| formula | symmetry | case | functional | energy of substitution [eV] |
|---|---|---|---|---|
| Cs2Ba3Cu2Sb2S10 | P-1 | Br substituting for S (site 1 of 5), 1 in 20 | PBEsol | 0.14 |